First-principles data

Within HSE12, ordered Cd0.8Zn0.2Se0.4Te0.6(11-20) (R3m, rhombohedral) (d_slab = 8.8 Å) is found to have a calculated min. direct gap of 2.483 eV.
Rh2InP(100) (Pmmn, orthorhombic) (d_slab = 5.3 Å) was studied in DFT-PBEsol, where its E_surf equals 1.60 J/m^2.
Within SG4, a sheet of Hf3Ta2S2Se8 (Cm, monoclinic) (1-layer) is found to have a near-Fermi-level density of states (DOS, window half-width ≈ 0.2 eV) of 0.372 states/eV per atom.
Within PET-OMAD-S (machine-learned potential), L12 TiAl3(111) (d_slab = 9.1 Å) is found to have an E_surf of 1.16 J/m^2.